crystal & case & theory & remark & result \\
\hline
1-methoxy-2-methyl-2-propanol adsorbed on bare Cu(111) & 1.14 intact molecules per nm² & r²SCAN+rVV10 & - & net Bader charge on the adsorbate -0.02 e; work function change on adsorption -1.27 eV \\
substrate-free HfO$_2$ film 6 cation layers thick, cut parallel to the ($\bar{1}$11) plane of the monoclinic P21/c crystal & bare, doped with 1 La for Hf and 1 F for O per 44 Å² cell, dopants in the outermost cation layer & r²SCAN on r²SCAN+rVV10 geometries & not checked against measurements & solution energy (taking up hexagonal La2O3 and HF and giving off monoclinic HfO2 and H2O) -2.445 eV per La; change on doping in the vacuum-level step (face near the dopants minus far face) -0.99 eV \\
w-aluminum nitride & Au$_\text{Al}$, +1 charge state with 3 unpaired e⁻ & DFT-r2SCAN & - & on-site force constant of Au (softest direction) 9.9 eV/Å²; on-site force constant of Au (intermediate direction) 9.9 eV/Å²; on-site force constant of Au (stiffest direction) 10.1 eV/Å² \\
slab model of the tetragonal ZrO$_2$ (101) surface (P42/nmc, free-standing, 6 cation layers) & indexed on a 3.6 × 3.6 × 5.2 Å cell, bare, doped with 1 La for Zr and 1 interstitial H per 45 Å² cell, dopants in the middle layers & r²SCAN on r²SCAN+rVV10 geometries & not checked against measurements & solution energy (taking up hexagonal La2O3 and H2O and giving off monoclinic ZrO2) 0.254 eV per La; magnitude of the change on doping in the vacuum-level step 0.33 eV \\
bare Ir(111) slab & surface Ir atom (bonded to 9 Ir, and to Cl of the adsorbate; level with the adsorbate-free surface's top heavy atom; one of 4 alike) beside reacted SiMe2Cl2 (split into C2H6ClSi (on Ir) and Cl (on Ir)), adsorbate coverage of 0.98 per nm² & r²SCAN on r²SCAN+rVV10 geometries & other products may be lower & Bader charge of Ir (ground state) 0.04 e; Bader charge of Ir (with the core hole, counting its charge) -0.11 e; range of the initial-state Ir 4f7/2 shifts over the like atoms (highest less lowest) 0.10 eV \\
a free-standing (001) film of 6 cation layers cut from polar orthorhombic (Pca21) HfO2 & polar axis c, with 1 × (O replaced by 2 Cl) on each face per 26 Å² cell, faces named by its polarization as cut & HSE06 on r²SCAN+rVV10 geometries & not checked against measurements; the film left that phase as it relaxed, and what it became depends on the search; the k-mesh can miss a band edge & ionisation energy (polarization's positive face) 8.54 eV; ionisation energy (polarization's negative face) 8.66 eV; electron affinity (polarization's positive face) 3.53 eV; electron affinity (polarization's negative face) 3.65 eV; calculated band gap (counting any surface states) 5.01 eV \\
amorphous In-Zn oxide (In:Zn = 1:1) & In atom (bonded to 5 O; to 6 O without the defect; 2.69 Å from the defect) at an O vacancy (charge +2; the missing O was bonded to 3 In and 1 Zn; nearest metals Zn at 2.1 Å, In at 2.4 Å, In at 2.6 Å, In at 2.7 Å and Zn at 2.8 Å) & HSE06 on r²SCAN geometries & such values missed their lab check, which had only other elements; a learned potential made the glass; the sign means little, as η is near 1 & quadrupole coupling C_Q of ¹¹⁵In -179 MHz \\
cubic boron nitride & Cl$_\text{N}$, q = +2, n$_{def}$ = 1 × 10²⁰ cm⁻³, no scattering by free carriers & HSE06 (partly with r²SCAN force constants) + T-matrix and Boltzmann transport & the same calculation in r2SCAN missed its lab check on dopants that give free carriers; the defect's scattering is probably a little low; from a small supercell, whose images affect the defect strongly & mean phonon-defect scattering rate from the force-constant change alone (3 THz) 0.037 ns⁻¹; mean phonon-defect scattering rate from the force-constant change alone (4 THz) 0.12 ns⁻¹; mean phonon-defect scattering rate from the force-constant change alone (6 THz) 0.69 ns⁻¹; mean phonon-defect scattering rate from the force-constant change alone (8 THz) 2.5 ns⁻¹; mean phonon-defect scattering rate from the force-constant change alone (12 THz) 17 ns⁻¹; mean phonon-defect scattering rate from the force-constant change alone (16 THz) 73 ns⁻¹ \\
a regular O atom near the interface of amorphous Al2O3 on amorphous InGaZn4O7 & 0.2 Å into the amorphous Al2O3 from interface 1, total charge +1, reaction: O-H → H on another O, sought towards the channel's middle & r²SCAN + transition-state theory with a kT/h prefactor & one path at one site in one model; the reactants have a lower arrangement; not checked against measurements & log10 of the zero-point-corrected forward rate per second (at 125 °C) 3.8; log10 of the zero-point-corrected forward rate per second (at 400 °C) 7.7 \\
B2 LuRh & after r2SCAN structural relaxation & DFT-HSE06 & - & product ρλ of resistivity and mean free path (constant mean free path) 16.3 ×10⁻¹⁶ Ω m² \\
Si dangling-bond defect of the Si_2O≡Si type near the interface of SiO$_2$ on Si(001) & 1.2 Å into the Si from interface 1, total charge 0, reaction: Si-H + HF → Si-F + H2 & RPBE + transition-state theory with a kT/h prefactor & one path at one site in one model; the reactants have a lower arrangement; not checked against measurements & log10 of the zero-point-corrected forward rate per second (at 125 °C) 3.6; log10 of the zero-point-corrected forward rate per second (at 400 °C) 7.7 \\
gaseous TiHF & name: fluorohydridotitanium & ωB97M-V//ωB97X-D3(BJ) & - & change in the cation's energy on relaxing from the neutral's geometry -0.27 eV \\